compound, symmetry, method, theoretical density [g/cc], formation energy with respect to competing phases [meV/atom], cohesive energy [eV atom⁻¹], D(EF) [per eV per atom]
BaGaSi, P6/mmm, r2SCAN meta-GGA, 4.80, 78, 3.66, 0.58